Computed values

formula	symmetry	theory	calculated least direct gap [eV]
SnBiAgS3	Pmn21	hybrid DFT (HSE06)	1.34
aluminium tantalate	Pbcn	hybrid DFT (HSE06)	5.05
AlNa3P2	Ibam	hybrid DFT (HSE06)	2.41
PtNa2Cl6	P21/c	hybrid DFT (HSE06)	3.32